Computed values

## Sc5N4 (R-3m), P substituting for N (site 1 of 2), 6.25% P
r²SCAN results
density of electronic states g(E) within roughly 0.4 eV on either side of the Fermi level: 0.321 states/eV per atom

## ZrTaCoSi2 (I-4m2)
PBEsol results
bulk modulus B: 173 GPa

## HfSnGe2O8(100) (Cmmm), 9.7 Å film
HSE06 results
average distance from each atom to its closest neighbor: 1.891 angstrom
vertical distance between the film's topmost and bottommost nuclei: 9.117 angstrom
shortest nearest-neighbor distance: 1.784 angstrom

## Cs3AuGe4(100) (Pmmn), 14.2 Å film
HISS results
theoretical minimum direct band gap: 1.014 eV

## Na2AuCoO4 (Amm2)
optPBE-vdW results
remark: not the ground state
theoretical widest DOS gap near the Fermi level EF: 0.317 eV
theoretical electronic gap between occupied and empty levels: 0.317 eV

## BaPbFeNbO6 (F-43m)
PBEsol+SOC results
remark: doubtful: it includes the strain energy of another functional's geometry
energy relative to the composition-weighted average of Ba2FeNbO6 and Pb2FeNbO6 in their Fm-3m forms: -0.401 meV/atom

## MnRh3Zn4 (P4/mmm), neutral Rh vacancy defect (8-fold site), 32-atom cell, from the pure elements
r²SCAN results
energy of formation: 0.9 eV

## SrMgGaGe2(100) (I-4m2), 6.5 Å film
HSE12s results
remark: doubtful: it includes the strain energy of another functional's geometry
specific surface energy: 0.8 J/m2